Calculated properties

| formula | space group | theory | remark | formation energy [eV/atom] |
|---|---|---|---|---|
| In4TeSeS2 | P3m1 | r2SCAN+D3(BJ) | doubtful: it includes the strain energy of another functional's geometry | -0.6 |